compound	symmetry	system	method	remark	ΔE_sub [eV]
InSbTe2	P4/mmm	point defect Si(Sb), 1 in every 8 substituted	N12	doubtful: it includes the strain energy of another functional's geometry	1.03
yuanjiangite (SnAu)	-	point defect Ge(Au), 1 in every 16 substituted	MACE-MPA-0 (machine-learned potential)	-	0.75
Cu2Hf	I4/mmm	point defect Nb(Hf), 1 in every 9 substituted	SG4	-	0.87
Sn3NbS8	-	point defect Sb(Nb) in a sheet, 1 in every 4 substituted	DFT-r2SCAN	-	2.17